| formula | symmetry | case | method | remark | result |
|---|---|---|---|---|---|
| orthorhombic Zr3NbHf2GeSi2 | Amm2 | - | AM05 | doubtful: it includes the strain energy of another functional's geometry | E_form -0.7 eV/atom |
| rhombohedral Pt6Co7 | R-3m | (10-11) slab, thickness t = 4.0 Å | PBEsol | - | surface formation energy 2.2 J/m^2 |
| InBi3Sb2Te9 | - | sheet | MS1 | doubtful | ionisation energy 5.2 eV |
| A15 AuZr3 | - | substitutional indium impurity at the gold site, 1/8 substitution | PBEsol | - | substitution energy E_sub 0.3 eV |
| orthorhombic Ga2WSbO8 | Cmmm | - | r2SCAN | - | crystallographic density D_x 7.319 g/cm³ |
| EuHBr | P4/nmm | (100) surface, 8.1 Å film | HSE06 | - | ionisation energy 3.9 eV |
| orthorhombic PtNbSi | Pnma | (010) slab, thickness t = 7.6 Å | PBEsol+DMFT | - | calculated bandgap 0.0 eV |
| Co8Al | I4/mmm | (001) surface, 5.2 Å film | HSE06 | doubtful: it includes the strain energy of another functional's geometry | surface formation energy 1.7 J/m^2 |
| tetragonal Nb4O5 | P4_2/nmc | substitutional fluorine impurity at the oxygen site (site 1 of 2), 1/20 substitution | r2SCAN | - | unit cell dimension a 6.669 Å; unit cell dimension c 4.834 Å; average bond length at the dopant site (4 nearest neighbors) 2.302 Å; atomic volume change ΔΩ/Ω_0 0.724 % |
| tetragonal Tl2FrCl3 | I4/mmm | (100) slab, thickness t = 4.7 Å | r2SCAN+SOC | - | ionisation energy 5.8 eV |
| trigonal NbS | P-3m1 | - | rMS-RPBEl | - | density of states within about 0.4 eV of the Fermi energy 0.610 states/eV per atom |
| Cd2Hg3Se3Te2 | Cm | P substituting for Se (site 3 of 3), 1 in 9 | SevenNet-0 (machine-learned potential) | - | substitution energy E_sub 0.9 eV |
| Sc3InGaN5 | Imm2 | (010) surface, 6.8 Å film | PBEsol | - | ionisation energy 4.1 eV |
| monoclinic Hg2Ca3AsP3 | Cm | - | r2SCAN | - | density of states within about 0.4 eV of the Fermi energy 0.073 states/eV per atom; mixing energy relative to Ca3Hg2As4 and Ca3Hg2P4 in the C2/m structure 8.939 meV atom⁻¹ |
| hexagonal VInSe2 | P-6m2 | substitutional cadmium impurity at the indium site, 1/9 substitution | SCAN+rVV10 | doubtful: it includes the strain energy of another functional's geometry | substitution energy E_sub 0.2 eV |
| tetragonal NiZrHf2 | P4/mmm | (110) slab, thickness t = 6.7 Å | r2SCAN | - | density of states within about 0.2 eV of the Fermi energy 1.125 states/eV per atom |